Calculated properties

* GeSi8C [R3m, No. 160], P = 8 GPa: GFN1-xTB (tight binding) volume per atom 18.6 Å^3/atom